crystal  symmetry  case  theory  result
YScRuO$_{6}$  P$\bar{3}$1c, #163  -  DFT (r2SCAN)  elastic constant (C11) 275 GPa; elastic constant (C12) 137 GPa; elastic constant (C13) 111 GPa; elastic constant (C33) 167 GPa; elastic constant (C44) 79.9 GPa; elastic constant (C15) 18.5 GPa
ScRh$_{2}$Ge  P4/mmm, #123  -  DFT (r2SCAN)  absorption of a small sphere in water (400 to 700 nm) 12 μm²/μm³; absorption of a small sphere in water (700 to 1350 nm) 5.6 μm²/μm³
Ag3IrBr8  R-3m  193Ir Mössbauer spectrum  r2SCAN+rVV10  isomer shift against Ir metal (Ir) -1.41 mm/s
skutterudite NiP$_{3}$  -  -  DFT (r2SCAN)  bulk modulus 127 GPa
Mg$_{2}$HfPd$_{2}$  Cmmm, #65  -  DFT (r2SCAN)  mean Bader basin volume (Mg) 13.4 Å³; mean Bader basin volume (Hf) 13.2 Å³; mean Bader basin volume (Pd) 28.9 Å³
Tl3Ce2PrS6  C2/m, monoclinic  -  r2SCAN+rVV10  distance to the next valence band of its spin 0.00 eV; distance to the valence top of the other spin 1.03 eV
Ti$_{6}$IrSn  Pm$\bar{3}$, #200  -  DFT (r2SCAN)  field gradient Vzz (Ti) -4.31 ×10²¹ V/m²; field gradient's asymmetry (Ti) 0.38; quadrupole coupling size (Ti) 25.8 MHz; highest NQR line (Ti) 5.44 MHz; field gradient Vzz (Sn) 0.06 ×10²¹ V/m²; field gradient's asymmetry (Sn) 0.00
NiInZrSe$_{3}$  P2$_{1}$/m, #11  -  DFT (r2SCAN)  volume 23.8 Å³/atom
Ti$_{4}$SnSe$_{8}$  R$\bar{3}$m, #166  -  DFT (r2SCAN)  net spin moment (with spin-orbit coupling) 1.98 μB per formula unit
Rb3TlCe2Se6  C2/m  -  r2SCAN+rVV10  electron density of states mass 26 m_e; effective density of conduction states at 300 K 3.2e+21 per cm³; distance to the next conduction band 0.00 eV; hole mass 3.5 m_e; hole density of states mass 4.8 m_e; effective density of valence states at 300 K 2.6e+20 per cm³
MnPdPtCu  F$\bar{4}$3m, #216  -  DFT (r2SCAN)  nearest neighbours (Mn–Pt) 2.63 Å; nearest neighbours (Pd–Cu) 2.63 Å
SrTc$_{2}$O$_{8}$  R$\bar{3}$, #148  -  DFT (r2SCAN)  nearest neighbours (Tc–O) 1.71 Å; nearest neighbours (Sr–O) 2.53 Å
nitronium nitrate (N$_{2}$O$_{5}$)  -  -  r2SCAN+rVV10  electron effective mass 7.70 m_e
BaIn$_{2}$Si$_{3}$O$_{10}$  P2$_{1}$/m, #11  -  DFT (r2SCAN)  bulk modulus 120 GPa
Sr2Zn3Ga5  Ibam  -  DFT (r2SCAN)  field gradient Vzz (Sr) 2.49 ×10²¹ V/m²; field gradient's asymmetry (Sr) 0.04; quadrupole coupling size (Sr) 18.4 MHz; highest NQR line (Sr) 3.06 MHz
TlCrSn$_{2}$Cl$_{8}$  P$\bar{1}$, #2  -  r2SCAN+U+rVV10  site moments (Cr) 2.72 μB